First-principles data

formula	space group	case	theory	remark	result
MnGaGe	P4/nmm	In substituting for Ge, 1 in 8	PBEsol	-	electronic DOS in a window of about ±0.4 eV centered on the Fermi energy 0.548 states/eV per atom; DOS spin polarization near E_F -30.30 %; largest local spin magnetic moment μ_spin 1.930 μ_B
Cd2Mn3O8	C2/m	(110) surface, 15.1 Å film	PBEsol	not the ground state	magnetic moment 0.69 Bohr magnetons per atom
IrCo2Ni3Si6	Pmm2, orthorhombic	neutral Ni vacancy (V_Ni) (site 1 of 3), simulation box of 48 atoms	r²SCAN+rVV10	-	electronic DOS in a window of about ±0.4 eV centered on the Fermi energy 0.257 states/eV per atom; DOS spin polarization near E_F -20.90 %; total spin magnetic moment of the cell 4.537 μ_B; largest local spin magnetic moment μ_spin 0.737 μ_B
Pb3ZnSTe3	Amm2, orthorhombic	-	HSE06	-	unit-cell parameter a 4.434 angstrom; unit cell dimension b 11.86 angstrom; c-axis lattice parameter 9.879 angstrom; volumetric mass density 7.044 g/cm^3; mean NN distance 2.753 angstrom; shortest interatomic distance d_min 2.690 angstrom
Sr4O2TeSe	Amm2, orthorhombic	-	r2SCAN	-	volume 27.1 A^3/atom
PtAgGa2	Pmc21, orthorhombic	-	WC	doubtful: it includes the strain energy of another functional's geometry	enthalpy of formation -0.32 eV/atom
ScTaS4	P2/m	sheet, 1 layer	sX-LDA	doubtful: this k-mesh is coarse for a metal	electron affinity (EA) 6.25 eV
ScHf5N6	C2/m, monoclinic	S substitutional on N (S_N) (site 1 of 2), 1 out of 18	r2SCAN	doubtful	energy of substitution 2.85 eV